Calculated properties

Q: What does r2SCAN meta-GGA give for an O atom (bonded to 2 In and 1 Ga; to 2 In and 2 Ga without the defect; 2.81 Å from the defect) at an O vacancy (charge +2; the missing O was bonded to 1 In, 1 Ga and 1 Zn; nearest metals In at 2.4 Å, Zn at 2.5 Å, Ga at 3.0 Å, Ga at 3.4 Å and Zn at 3.8 Å) in amorphous InGaZnO4 with a low mass density of 4.75 g cm⁻³ (remark: not checked against measurements; a learned potential made the glass; includes a lasting rearrangement of the glass; without the cell's charged background, about 0.2 eV higher per unit of positive charge; with the core hole its sign may differ)?
A: The initial-state O 1s core-level binding energy shift relative to the O average in the defect-free film is -0.07 eV and the ΔE_B(O 1s, initial state) with respect to the same site in the defect-free cell is -0.42 eV.